Calculated properties

Formula; Symmetry; Case; Functional; Result
antiperovskite InSc3N; -; Sr(In), site fraction 1/8; sX-LDA; DOS near EF (about ±0.4 eV) 0.615 states/eV per atom
ZnAg2BaF8; P-1, #2; neutral Va(Ag), 36-atom supercell; optB88-vdW; DOS near EF (about ±0.4 eV) 0.343 states/eV per atom
L12 SnPt3; Pm-3m, #221; Ge(Pt), site fraction 1/24; HSE; DOS near EF (about ±0.4 eV) 0.296 states/eV per atom
NiSbS; P213, #198; As(Sb), site fraction 1/8; GGA-PBEsol; DOS near EF (about ±0.4 eV) 0.459 states/eV per atom
Cu5AuPt2; I4/mmm, #139; Co(Cu) (next to 8 Cu and 4 Pt), site fraction 1/20; GGA-PBEsol; "DOS near EF (about ±0.4 eV) 0.542 states/eV per atom; spin polarization near the Fermi level -23.87 %; total spin magnetic moment of the cell 2.195 μ_B; maximum spin magnetic moment on a single atom 1.901 μ_B"
PtAl4Ga; P4/mmm; -; HSE; DOS near EF (about ±0.4 eV) 0.233 states/eV per atom
Sn4S3Se4Te; Pm, #6; -; rVV10; DOS near EF (about ±0.4 eV) 0.182 states/eV per atom
RhIr4La2Ge3; P-4m2, #115; neutral La(Ir) (site 3 of 3), 30-atom supercell; r2SCAN+SOC; DOS near EF (about ±0.4 eV) 0.535 states/eV per atom
Ca2Ir2GeSi; P4mm; -; r2SCAN+rVV10; DOS near EF (about ±0.4 eV) 0.445 states/eV per atom
Pd7CuAu; Cm; -; AM05; DOS near EF (about ±0.4 eV) 1.358 states/eV per atom
HfZrSbAs; P-3m1; P substituting for As (next to 6 Zr), 1 in 8; HSE; DOS near EF (about ±0.4 eV) 0.229 states/eV per atom
MnBi2Pd3O8; P-1, #2; Sn(Bi), site fraction 1/4; HSE; "DOS near EF (about ±0.4 eV) 0.087 states/eV per atom; spin polarization near the Fermi level 45.47 %; total spin magnetic moment of the cell 5 μ_B; maximum spin magnetic moment on a single atom 2.807 μ_B"
CuPt5; P4/mmm, #123; -; HSE; DOS near EF (about ±0.4 eV) 0.974 states/eV per atom
Pt9ZrMg2; P4/mmm, #123; -; HSE; DOS near EF (about ±0.4 eV) 0.548 states/eV per atom
WV2CrN4; P-6m2, #187; O(N) (next to 3 V and 3 W), site fraction 1/16; HSE; DOS near EF (about ±0.4 eV) 0.441 states/eV per atom
In5Hf2; P4/mbm, #127; -; optB86b-vdW; DOS near EF (about ±0.4 eV) 0.532 states/eV per atom